DFT results

scandium iron aluminum germanide Sc2FeAl4Ge2 (I4/mmm) by HSE06 hybrid DFT → formation energy -0.45 eV per atom